compound, space group, case, theory, remark, result
otherwise H-terminated Si(110), -, "band of the twist of SiH2 bonded to Ge and Si (mixed with the rock of SiH3 bonded to Si; one mode per cell) at the reacting site after the step Si2H6(g) → Si2H5* + H* (at two bonded surface atoms (bare Si and bare Ge)), in-plane cell area of 1.3 nm²", rev-vdW-DF2, the product may have lower forms, harmonic wavenumber 675 cm-1
a bilayer of GaSe-type GaInTe2 (Te-Ga-In-Te from the bottom) in AbbA CaaC stacking, -, "sites lettered from the bottom, anions in capitals", LDA, not checked against measurements, valence band maximum relative to the vacuum above -5.179 eV; conduction band minimum relative to the vacuum above -4.416 eV
"Cl-loss step SiCl2* → SiCl* + Cl* on the ScSi(010) slab (Sc/Si-terminated, bulk cell edges c < a < b)", -, -, harmonic transition-state theory on optB88-vdW//rev-vdW-DF2, the same calculation in rev-vdW-DF2 missed its lab check on barriers; the saddle is mainly another motion than the bond's breaking, log10 of the forward rate constant in s⁻¹ (200 °C) 12.4; log10 of the forward rate constant in s⁻¹ (300 °C) 12.4; log10 of the forward rate constant in s⁻¹ (400 °C) 12.4
W(110) (clean), -, "band of the antisymmetric Mo-F stretch of F bonded to Mo and W (mixed with the W-F stretch of F bonded to Mo and W; 2 modes per cell) at the reacting site after the step MoF6 → MoF5* + F*, in-plane cell area of 1.1 nm²", rev-vdW-DF2, such values missed their lab check in r2SCAN+rVV10; the product may have lower forms, harmonic wavenumber (intensity-weighted mean) 477 cm-1
amorphous InGaZnO4 with 6.9 OH per nm², -, "N atom (in C6H19N3OTa; bonded to 2 C and Ta, and to Ga of the surface) of the adsorbed product of the step O-Ta(NMe2)4* + H2O → O-Ta(NMe2)3(OH)* + HNMe2 (earlier: Ta(NMe2)5 binds at O-H and loses NMe2 as HNMe2), coverage 0.86 per nm²", HSE06 ΔSCF on r2SCAN+rVV10 geometries, "not checked against measurements; one small patch, and a learned potential made the glass; the surface is metastable, as it has a lower form; the product may have lower forms", "core-level N 1s binding-energy shift (relative to N bonded to 2 C and Ta in gaseous Ta(NMe2)5, a mean over 5 such atoms) 0.38 eV"
uptake of one C2H8N2 molecule by [Pt(OH)4(H2O)2](aq) to produce [Pt(C2H8N2)(OH)4](aq) with loss of 2 H2O, -, "ligand, in any protonation state: ethylenediamine", ωB97M-V/SMD//B3LYP-D4 with no outer waters, "not checked against measurements, and ωB97M-V/SMD's mean absolute error on binding constants is 9.3 log units", log10 of the equilibrium constant at 25 °C 29.4; standard Gibbs energy of reaction at 25 °C -167.8 kJ/mol
initially unpassivated ZrN(100) with chlorine adsorbed to an areal density of 7.2 atoms/nm², -, "removal of one surface atom as ZrCl4(g), surface area of 0.84 nm² per cell", rev-vdW-DF2//r2SCAN+rVV10, not checked against measurements; an upper bound, "removal energy (at the easiest site found, with any ligands taken from the surface) 4.47 eV"
RhSi, Pnma, "Li on Rh's site, rich limits set by the pure elements or spontaneous vacancies, ignoring other compounds", PBEsol on r2SCAN geometries, not checked against measurements, "solution energy (Rh-rich, Li from bulk Li) 1.65 eV; solution energy (Si-rich, Li from bulk Li) -0.12 eV"